Calculated properties

Calculations on GaP (F-43m) with Te on 6.25% of the P sites (1.5×10²¹ cm⁻³) (periodic array of neutral dopants, at the undoped r2SCAN lattice, no spin-orbit coupling) with LAK on r2SCAN geometries (remark: not checked against measurements) yield a relative band velocity at E_F (doped/undoped, with the dopant-array band-folding correction) of 1.01, a fraction of spectral weight remaining in the unfolded band at the Fermi surface (FS) of 95 %, a Te band character at E_F of 3.6 % and a fraction of the band on the replaced host atom prior to doping, at the Fermi surface of 2.5 %.
With HSE06 on r2SCAN geometries, we obtain for diamond (Fd-3m) with Tl on 1.56% of the C sites (2.8×10²¹ cm⁻³) (periodic array of neutral dopants, at the undoped r2SCAN lattice, no spin-orbit coupling) (remark: not checked against measurements) a relative valence-band velocity after folding correction, at a hole filling of one per dopant of 0.79, a spectral weight retained by the unfolded valence band at the level one hole per dopant would reach of 62 %, a Tl contribution to the valence band at the one-hole-per-dopant level of 2.7 % and a pre-doping valence-band weight on the substituted host atom at the energy reached by one hole per dopant of 1.6 %.
With r2SCAN, we obtain for Fd-3m diamond containing 1.4×10²¹ cm⁻³ of substitutional Sn (0.781% of all C sites) (periodically doped with neutral impurities, r2SCAN cell parameters from before doping, excluding SOC) (remark: not checked against measurements) a ratio of doped to pristine conduction band velocity where E_F would lie with one electron per dopant, corrected for the array's zone folding of 0.99, a conduction-band unfolding weight at the nominal Fermi energy for one electron per impurity of 84 %, a Sn character of the conduction band at the Fermi level corresponding to one electron per dopant of 1.2 % and a projection of the pristine host conduction band onto the atom the dopant replaces, at the Fermi energy assuming one electron per dopant of 0.8 %.
With HSE06 on r2SCAN geometries, we obtain for BP (F-43m) with Sn on 3.12% of the B sites (1.3×10²¹ cm⁻³) (periodic array of neutral dopants, at the undoped r2SCAN lattice, no spin-orbit coupling) (remark: not checked against measurements) a relative band velocity at E_F (doped/undoped, with the dopant-array band-folding correction) of 1.01, a fraction of spectral weight remaining in the unfolded band at the Fermi surface (FS) of 77 %, a Sn band character at E_F of 7.1 % and a fraction of the band on the replaced host atom prior to doping, at the Fermi surface of 1.2 %.